formula & case & method & remark & equilibrium coverage (200 °C, under 10 Pa of O2) [per nm²] & equilibrium coverage (300 °C, under 10 Pa of O2) [per nm²] & equilibrium coverage (400 °C, under 10 Pa of O2) [per nm²] \\
\hline
atomic O adlayer on the Mo/Si-terminated (110) surface of tetragonal MoSi$_2$ & periodic surface cell of 1.25 square nanometres & harmonic free energies on rev-vdW-DF2 & not checked against measurements; rough, and ignores reactions; a lower bound, as no denser layer was counted & 16.8 & 16.8 & 16.8 \\